Computed values

crystal; space group; case; method; lattice constant a [Å]; lattice constant b [Å]; lattice constant c [Å]; mean distance from the doped site to its 6 nearest neighbours [Å]; change in volume per atom [%]
Y2Sc5InN8; C2/m; Cd substituting for Y, 1 in 6; r²SCAN; 10.85; 3.269; 11.30; 2.440; -0.408